{"formula": "amorphous Si3N4 surface terminated with 4.3 NH2 and 4.3 NH per nm²", "case": "etch step (*N)2SiF2 + HF(g) → (*N)SiF3 + *NH (HF breaking the Si-N back bond, with a neighbouring group of the surface as the proton's relay; once the site has reacted with 1 HF), Si center, neighbors before reaction F (1.59 Å), F (1.61 Å), N (1.73 Å) and N (1.75 Å), scission of the 1.73 Å bond, 1.16 nm² cell", "xc": "transition-state theory on r²SCAN+rVV10", "remark": "this method missed its lab check on barriers; a proton is already shared or passed in the adsorbed state; its edge-sharing tetrahedra may be unusually reactive; one patch of a glass that a learned potential made; one site of one small amorphous model; the surface is metastable, as it has a lower form", "log10 of the forward rate constant (s⁻¹) at 25 °C, starting from the adsorbed reactant": -19.2, "log10 of the forward rate constant (s⁻¹) at 250 °C, starting from the adsorbed reactant": -5.5, "log10 of the forward rate constant (s⁻¹) at 600 °C, starting from the adsorbed reactant": 1.8}
{"formula": "a-WO3", "case": "reaction W-O + HCl → W-Cl + H-O of one molecule with one W-O bond, scission of a representative 1.81 Å bond, with 4 O around the attacked tungsten and 2 W subtending 124° at the leaving oxygen", "xc": "transition-state theory on r²SCAN+rVV10", "remark": "not checked against measurements; a learned potential made the glass; its cells are open ones, with large voids; the search is unsure in glasses with a metal; the attacked bond doesn't fully break; no tunnelling or back reaction", "log10(k/s⁻¹) at 400 °C, with the molecule already next to the bond": 4.5, "log10(r/s⁻¹) for the per-bond rate r at 400 °C and an equilibrium gas pressure of 1 bar": 1.6, "log10(k/s⁻¹) at 900 °C, with the molecule already next to the bond": 7.6, "log10(r/s⁻¹) for the per-bond rate r at 900 °C and an equilibrium gas pressure of 1 bar": 3.4}
{"formula": "the reaction Si2H6* → 2 SiH3* on Ni-terminated δ-Ni2Si(100) (axes b < a < c) precovered with 13.4 Si per nm²", "case": "1.05 nm² cell", "xc": "harmonic transition-state theory on rev-vdW-DF2", "remark": "this method missed its lab check on clean surfaces' barriers", "log10(kf/s⁻¹) at 200 °C": -1.1, "log10(kf/s⁻¹) at 300 °C": 1.2, "log10(kf/s⁻¹) at 400 °C": 2.8, "log10 γ at 300 °C, γ = reaction probability per gas-surface collision": -10.2}
{"formula": "monoclinic zirconium dioxide", "sg": "P21/c, #14", "case": "Ga-for-Zr substitution next to an O vacancy, charge -2, spin 1/2, on the O site with 3 Zr at a mean 2.09 Å, about C1 symmetry, nucleus: Zr with 7 O at 2.09 to 2.27 Å, 3.36 Å from the atom with the most spin", "xc": "r²SCAN on HSE06 geometries", "remark": "not checked against measurements", "⁹¹Zr quadrupole coupling constant CQ [MHz]": -21.0}